Simulation summary

| crystal | space group | system | functional | remark | result |
|---|---|---|---|---|---|
| B2PAs | P-4m2 | - | AM05 | - | calculated direct gap Eg,dir 1.262 eV |
| B2Ga2Al3P7 | R3m | - | PET-OMat-S (machine-learned potential) | without LO-TO splitting | highest optical phonon frequency at Γ 704 cm⁻¹ |
| Y3PdIn2 | P-3m1 | - | OFR2 | - | DOS within ~0.2 eV of EF 0.697 states/eV per atom |
| CdHg4SeTe4 | R3m | ε_biax = +1.5% in the (11-20) plane | Stillinger-Weber (force field) | - | wavenumber of the lowest-lying optical phonon at the Brillouin zone centre (negative if imaginary) 23.12 cm⁻¹ |
| Ru2AgNi | P4mm | - | GGA-PBEsol | - | electron-phonon resistivity at 300 K 14.8 uOhm cm |
| BaSrAsI | R3m | (11-20) in-plane biaxial strain of +1.6%, no out-of-plane cell relaxation | GGA-PBEsol | - | wavenumber of the lowest-lying optical phonon at the Brillouin zone centre (negative if imaginary) 48.90 cm⁻¹ |
| V2W3 | R-3m | - | HSE | - | volume 14.7 Å3/atom |
| Zr2VN3 | Immm | - | DFT-LDA | - | DOS within ~0.2 eV of EF 0.556 states/eV per atom; spin polarization near the Fermi level 30.53 %; largest local magnetic moment (spin contribution) 1.251 Bohr magnetons |